First-principles data

Formula & Symmetry & System & Theory & Mean electron effective mass [electron masses] \\
\hline
ordered Ge$_{0.5}$Si$_{0.5}$O$_{2}$ & P321 & -2.4% biaxial strain in the (0001) plane, other dimensions held & PBE & 0.55 \\